Computed values

With DD-PBE0 on HSE06 geometries, we obtain for Au on Ga's site in wurtzite GaN [P63mc] (charge 0, spin 1, about Cs symmetry, nucleus: Ga with 4 N at 1.94 to 1.95 Å, 3.24 Å from the atom with the most spin, mean of 2 alike) (remark: the ground state is unsure; the isotropic part lacks core polarization) a gallium-69 contact hyperfine constant of -24.5 MHz and a dipolar hyperfine coupling T(⁶⁹Ga) (A∥ = A_iso + 2T) of -0.51 MHz.